{"compound": "CaBe2N2", "space_group": "I4/mcm", "method": "DFT-r2SCAN", "bulk modulus K [GPa]": 120}